{"compound": "oxygen vacancy, low-density amorphous InGaZnO4, 5.53 g/cc", "system": "sample #4, 168 atoms", "method": "DD-PBE0 + transition-state theory with r²SCAN prefactors", "remark": "a learned potential made the glass; not checked against measurements; the highest saddle's energy is only estimated; corrected for the glass's own relaxation", "activation energy of the defect's diffusivity at charge +2, 100 to 400 °C [eV]": 1.23, "common logarithm of the pre-exponential diffusion constant D₀ in cm² s⁻¹, charge state +2, 100 to 400 °C": -1.3}